Simulation summary

Within PET-MAD (a learned potential), a Σ13(320) copper grain boundary is found to have a grain boundary excess energy of 0.83 J/m² and an excess volume per unit grain boundary area of 0.247 angstrom.
Within DFT (r2SCAN), a Σ5 CSL boundary in Mo with a (310) boundary plane is found to have a grain boundary excess energy of 1.835 J/m², an excess volume per unit grain boundary area of 0.254 angstrom and a specific resistance of 0.64 fΩ m².
Within r²SCAN (on a learned potential's structure, mesh ang: 32), the (31-40) grain boundary of ruthenium is found to have a grain boundary excess energy of 1.98 J/m².